| Crystal | Symmetry | Method | Volume per atom [Å³ per atom] |
|---|---|---|---|
| Ca3CTe | Pm-3m | PBEsol | 24.4 |